DFT results

Task: estimate the an optimally tuned hybrid (PBE-based) result for Pb3TiO5 (space group Pmm2).
Answer: short-range HFX fraction α_SR (tuned) 16.3 % and mean-square spread of the Wannier orbital chosen for optimal tuning 2.69 Å²

Task: estimate the an optimally tuned hybrid (PBE-based) result for Ca3Ga2N4 (space group C2/c).
Answer: short-range HFX fraction α_SR (tuned) 18.2 % and mean-square spread of the Wannier orbital chosen for optimal tuning 1.80 Å²

Task: estimate the an optimally tuned hybrid (PBE-based) result for ThPtSn (space group F-43m).
Answer: short-range HFX fraction α_SR (tuned) 10.3 % and mean-square spread of the Wannier orbital chosen for optimal tuning 6.56 Å²

Task: estimate the an optimally tuned hybrid (PBE-based) result for Mg2GaSbO6 (space group R3).
Answer: short-range HFX fraction α_SR (tuned) 28.2 % and mean-square spread of the Wannier orbital chosen for optimal tuning 0.90 Å²